First-principles data

MoW₂S₃Se₃ [Cm], nanosheet, 2 layers
functional: LDA
remark: doubtful
EA: 4.47 eV

Ga₆TeSe₂S₃, nanosheet
functional: GGA-PBE
remark: doubtful
EA: 3.86 eV

GaSe [C2/m], nanosheet, 2 layers
functional: LDA
EA: 4.08 eV
experiment: GaSe (phase not stated): electron affinity = 3.35 eV

cubic GaP (110), 9.7 Å film
functional: r²SCAN
EA: 4.31 eV
experiment: electron affinity = 3.45 eV (single crystal, (110) face, cleaved surface, approximate preliminary value, photoemission)

BiSb₇Te₁₂ [R3m], nanosheet, 1 layer
functional: HSE03
EA: 4.10 eV

BiSbSeS₂, nanosheet
functional: HSE06@PBE
EA: 5.00 eV

Sb₃GaSe₂S₂Te₂, nanosheet
functional: GGA-PBEsol
remark: doubtful
EA: 4.70 eV

ZrS₂, neutral S(Zr) in a sheet, under -0.75% of biaxial strain in its plane, 36-atom cell
functional: GGA-PBEsol
remark: doubtful
EA: 5.26 eV

BiSb₃Se₂Te₄, nanosheet
functional: HSE06@PBE
EA: 4.28 eV

GaAl4P4As [Cm], (010) surface, 5.9 Å film
functional: HSE06@PBE
EA: 4.83 eV

InSr₂PO₆ (110) [Fm3̄m], 10.9 Å film
functional: GGA-PBEsol
EA: 5.02 eV

BiAgBa (112̄0) [P6₃/mmc], 7.4 Å film
functional: r²SCAN
EA: 3.63 eV